DFT results

DFT-r2SCAN predicts that Zn_i in amorphous CaMgSi2O6 (net charge +2, mean of the cells) (remark: not checked against measurements; a learned potential made the glass) has a migration barrier over 10 Å from the lowest-energy site of 2.01 eV.